Nb4C2SiSn [P-6m2], neutral Si-on-Sn antisite, 32-atom cell, from the pure elements by MACE-MPA-0 (machine-learned potential) -> formation energy E$_f$ -0.2 eV
Mg$_5$CuZn$_4$ [P4/mmm], Mg$_\text{Zn}$[0] center (14-fold site), 40-atom cell, from the pure elements by HSE06 hybrid DFT (remark: doubtful: it includes the strain energy of another functional's geometry) -> formation energy E$_f$ 0.4 eV
CsNa$_2$CuO$_2$ [I4/mmm], V$_\text{Na}$[0] center, 30-atom cell, from the pure elements by MACE-MPA-0+D3(BJ) (machine-learned potential) -> formation energy E$_f$ 1.6 eV
Cs$_2$K$_2$HgAs$_2$ [R-3m], V$_\text{As}$[0] center, 28-atom cell, from the pure elements by SevenNet-l3i5 (machine-learned potential) -> formation energy E$_f$ 1.1 eV
Zn$_2$SnSe$_4$ [I-42m], V$_\text{Sn}$[0] center, 35-atom cell, from the pure elements by r²SCAN+rVV10 (remark: doubtful: it includes the strain energy of another functional's geometry) -> formation energy E$_f$ 3.0 eV
MgCdZnO$_3$ [P2/m], V$_\text{Zn}$[0] center (site 1 of 2), 24-atom cell, from the pure elements by r²SCAN-L (remark: doubtful: it includes the strain energy of another functional's geometry) -> formation energy E$_f$ 3.5 eV
La$_4$PoTe$_3$ [Pm-3m], V$_\text{Po}$[0] center, 32-atom cell, from the pure elements by r2SCAN meta-GGA -> formation energy E$_f$ 3.7 eV
ordered Sn$_{0.5}$GeSi$_{1.5}$N$_4$ [R3m], V$_\text{Si}$[0] center, 28-atom cell, from the pure elements by HSE06 hybrid DFT (remark: doubtful: it includes the strain energy of another functional's geometry) -> formation energy E$_f$ 11.4 eV
InAl3P2As2 [P1], neutral P-on-Al antisite (site 3 of 3), 32-atom cell, from the pure elements by DFT-LDA (remark: doubtful: it includes the strain energy of another functional's geometry) -> formation energy E$_f$ 2.7 eV
MgInAl [I4mm], Al$_\text{Mg}$[0] center, 27-atom cell, from the pure elements by DFT (PBEsol) (remark: doubtful) -> formation energy E$_f$ 0.4 eV
Hf$_6$PdAs$_2$ [P31m], Hf$_\text{i}$[0] center, 27-atom cell, from the pure elements by PET-MAD-S 1.6 (machine-learned potential) -> formation energy E$_f$ 3.6 eV
Pd$_7$AgSe$_2$ [I4/mmm], V$_\text{Pd}$[0] center (12-fold site), 30-atom cell, from the pure elements by r²SCAN+D3(BJ)-ATM (remark: doubtful: it includes the strain energy of another functional's geometry) -> formation energy E$_f$ 1.5 eV
ordered Hf$_{1.5}$Zr$_{0.5}$NbN$_3$ [P-6m2], Nb$_\text{Hf}$[0] center (site 2 of 2), 48-atom cell, from the pure elements by r²SCAN+SOC -> formation energy E$_f$ 1.3 eV
YRh$_2$As$_2$ [P4/nmm], Rh$_\text{i}$[0] center, 30-atom cell, from the pure elements by r²SCAN-L (remark: doubtful: it includes the strain energy of another functional's geometry) -> formation energy E$_f$ 1.9 eV
CaPdPtGe$_2$ [I-4m2], V$_\text{Ca}$[0] center, 25-atom cell, from the pure elements by r2SCAN meta-GGA -> formation energy E$_f$ 3.4 eV
ordered KLiSe$_{0.5}$Te$_{0.5}$ [P4mm], Se$_\text{Te}$[0] center, 48-atom cell, from the pure elements by PET-OMat-S+D3(BJ) (machine-learned potential) -> formation energy E$_f$ -0.5 eV
Zr$_3$Nb$_2$Ge$_3$ [P6$_3$/mcm], V$_\text{Ge}$[0] center, 32-atom cell, from the pure elements by PET-MAD-S 1.6 (machine-learned potential) -> formation energy E$_f$ 3.6 eV
Pb$_5$SnSSe$_5$ [P1], S$_\text{Se}$[0] center (site 3 of 5), 36-atom cell, from the pure elements by PET-OMat-S (machine-learned potential) -> formation energy E$_f$ 0.1 eV
Mg$_3$La$_4$ [P2/m], La$_\text{Mg}$[0] center, 28-atom cell, Mg-rich by DFT (PBEsol) -> formation energy E$_f$ 0.4 eV
Nb$_5$GaSb$_2$ [C2/c], Nb$_\text{Sb}$[0] center, 32-atom cell, from the pure elements by DFT (PBEsol) -> formation energy E$_f$ 1.6 eV
VTiTaO$_6$ [P4$_2$nm], Ti$_\text{V}$[0] center, 36-atom cell, from the pure elements by DFT (PBEsol) -> formation energy E$_f$ -2.0 eV
Y$_3$Fe$_4$Si$_4$ [I-43m], Xe$_\text{i}$[0] center, 33-atom cell, from the pure elements by r²SCAN+rVV10 -> formation energy E$_f$ 9.2 eV
In$_3$Ga$_2$AlSb$_6$ [P2], V$_\text{In}$[0] center (site 1 of 2), 24-atom cell, from the pure elements by TM (remark: doubtful: it includes the strain energy of another functional's geometry) -> formation energy E$_f$ 2.2 eV
Mg$_7$In$_2$ [P-31m], H$_\text{i}$[0] center, 27-atom cell, In-rich by MACE-MPA-0 (machine-learned potential) -> formation energy E$_f$ -0.2 eV